Calculated properties

Task: estimate the DD-PBE0 on HSE06 geometries result for the Nb$_\text{Zr}$-N$_\text{O}$ complex in monoclinic zirconia [P2$_1$/c] (charge -1, spin 1/2, on the O site with 4 Zr at a mean 2.21 Å, about C1 symmetry, nucleus: Zr with 7 O at 2.05 to 2.28 Å, 3.43 Å from the atom with the most spin) (remark: hardly checked against measurements for such a metal; the isotropic part is numerically unsure by about 3 MHz; the isotropic part lacks core polarization).
Answer: isotropic component of the ⁹¹Zr hyperfine tensor -8.97 MHz

Task: estimate the HSE06 result for F on O's site next to Sc on Hf's site in HfZrO4 [Pc] (polar orthorhombic phase, Hf and Zr in alternate (001) planes, charge -1, spin 1/2, on the O site with 2 Hf and 1 Zr at a mean 2.11 Å, about C1 symmetry, nucleus: Zr with 7 O at 2.06 to 2.26 Å, 3.52 Å from the atom with the most spin) (remark: hardly checked against measurements for such a metal; much of the isotropic part may be the PAW potential's error; the isotropic part is numerically unsure by about 3 MHz; the orbital term is left out, and may be large; the isotropic part lacks core polarization).
Answer: isotropic component of the ⁹¹Zr hyperfine tensor -14.0 MHz